Relaxed structures from a DFT study of the aqueous cleavage of the Ge-Cl bond of Ge(OH)3-Cl by HCl; 3 further explicit waters, its parts already together

They can include metastable forms and fragments. Learned potentials proposed many of the starting structures.

The reactants' complex (2 Cl, 1 Ge, 10 H and 6 O atoms, singlet), relaxed in B3LYP-D4 in a continuum of water:
19
pbc="F F F"
O 1.207 1.28 -1.228
Ge -0.294 0.716 -2.039
O -1.736 1.179 -1.136
O -0.076 -1.005 -2.331
Cl -0.458 1.672 -3.958
Cl -2.363 -0.549 1.372
O 0.042 -2.095 0.182
O 0.158 0.757 2.67
O 1.679 -0.218 0.891
H 1.185 2.223 -0.991
H -1.9 0.613 -0.334
H -0.028 -1.509 -1.478
H -0.715 0.427 2.338
H 0.131 -3.031 0.424
H -0.79 -1.764 0.609
H 0.098 1.726 2.634
H 1.118 0.228 1.647
H 1.142 -1.045 0.634
H 1.601 0.395 0.094

The products' complex (2 Cl, 1 Ge, 10 H and 6 O atoms, singlet), relaxed in B3LYP-D4 in a continuum of water:
19
pbc="F F F"
O -1.118 0.474 -2.244
Ge 0.384 -0.444 -2.121
O 1.747 0.408 -1.407
O 0.169 -1.93 -1.136
Cl 1.09 2.489 0.799
Cl 0.931 -0.99 -4.129
O -0.663 -1.176 1.261
O 1.399 -0.2 2.357
O -1.634 1.066 0.407
H -1.44 0.734 -1.344
H 1.489 1.088 -0.728
H -0.459 -2.564 -1.525
H -0.344 -1.581 0.396
H 0.186 -0.835 1.762
H 1.389 0.711 1.969
H 1.32 -0.076 3.316
H -1.158 -0.328 0.983
H -2.42 1.487 0.79
H -0.867 1.667 0.595

An intermediate (2 Cl, 1 Ge, 10 H and 6 O atoms, singlet), relaxed in B3LYP-D4 in a continuum of water:
19
pbc="F F F"
O -1.142 0.461 -0.24
Ge -0.342 -1.021 -1.27
O 1.274 -0.43 -0.733
O -1.389 -2.065 -0.262
Cl 0.594 -2.84 -2.392
Cl -1.147 -0.115 -3.1
O -0.9 0.239 2.333
O 1.715 -0.385 2.012
O -0.172 2.847 -0.761
H -0.771 1.373 -0.457
H 1.981 -0.957 -1.141
H -1.262 -3 -0.494
H -0.7 3.323 -1.423
H 0.061 -0.007 2.361
H -1.089 0.351 0.772
H 1.635 -0.376 1.03
H 2.316 0.345 2.224
H -1.376 -0.525 2.694
H 0.714 2.781 -1.153

An intermediate (2 Cl, 1 Ge, 10 H and 6 O atoms, singlet), relaxed in B3LYP-D4 in a continuum of water:
19
pbc="F F F"
O -0.688 1.334 -0.702
Ge 0.005 -0.063 -1.733
O 1.672 0.199 -1.075
O -1.213 -1.159 -0.973
Cl 0.86 -1.981 -2.927
Cl -0.489 0.934 -3.644
O -0.479 0.996 1.791
O 1.998 0.33 1.645
O -1.738 -1.242 1.714
H -0.321 2.194 -0.959
H 2.296 -0.425 -1.482
H -1.115 -2.058 -1.329
H -2.693 -1.177 1.871
H 0.514 0.755 1.869
H -0.59 1.207 0.775
H 1.985 0.287 0.656
H 2.629 1.032 1.868
H -1.002 0.124 1.905
H -1.632 -1.288 0.731
